First-principles data

formula, symmetry, theory, result
PdAu₂, "Immm, orthorhombic", r²SCAN, density 16.69 g/cm³; energy above competing phases 2 meV/atom; cohesive energy 3.75 eV/atom; states at Fermi level 0.30 per eV per atom
ordered ZnTe₀.₂Se₀.₈, "I-4m2, tetragonal", r²SCAN, volume 24 Å³ per atom
ScNiC, P42/mmc, r2SCAN+rVV10, share of sunlight that a flat surface absorbs 50 %; plasmonic quality −ε1/ε2 at 633 nm 0.00; reflectance at 633 nm 50 %
ordered Cs₀.₅Rb₀.₅Au, "R-3m, rhombohedral", G0W0@r2SCAN (with r2SCAN's spin-orbit coupling added), calculated least direct gap by G0W0 with spin-orbit coupling 3.84 eV; calculated excess of the least direct gap over the band gap by G0W0 with spin-orbit coupling 0.02 eV